crystal  space group  system  method  remark  result
Al7BN8  Cm, no. 8  As substitutional on N (AsN), an ordered alloy, on the 2a site with 1 B + 3 Al neighbours at a mean 1.83 Å, in the growth that favours it most, with chemical potentials relative to the elements of 0 eV for As and -2.01 eV for N  r²SCAN with HSE06 band edges  the host itself is unstable; the chemical potentials are unsure; not converged with the cell's size; not checked against measurements  E_form at the VBM (q = +2) 0.55 eV; E_form at the VBM (q = +1) 1.97 eV; E_form at the VBM (q = 0) 3.40 eV; defect formation energy with EF halfway between the VBM and CBM 3.40 eV
alpha-trisilicon tetranitride  P31c, no. 159  Mg substitutional on Si (MgSi), on the 6c site with 4 N neighbours at a mean 1.73 Å, with the pure elements as reservoirs  hybrid DFT (HSE06)  not checked against measurements  E_form at the VBM (q = 0) 5.73 eV
ferroelectric LiNbO3  R3c  Ir on Li's site, in the growth that favours it most, with chemical potentials relative to the elements of 0 eV for Ir and -3.08 eV for Li  r²SCAN with HSE06 band edges  an unsure finite-size correction; not checked against measurements  E_form at the VBM (q = +6) -10.81 eV; E_form at the VBM (q = +5) -10.35 eV
ferroelectric strontium bismuth tantalum oxide  -  Pt substitutional on Sr (PtSr), in the growth that favours it most, with chemical potentials relative to the elements of 0 eV for Pt and -6.16 eV for Sr  r²SCAN with HSE06 band edges  not checked against measurements  E_form at the VBM (q = +4) -2.70 eV; E_form at the VBM (q = +2) -1.03 eV; E_form at the VBM (q = +1) 0.63 eV; E_form at the VBM (q = 0) 2.16 eV; E_form at the VBM (q = -1) 5.39 eV; E_form at the VBM (q = -2) 7.84 eV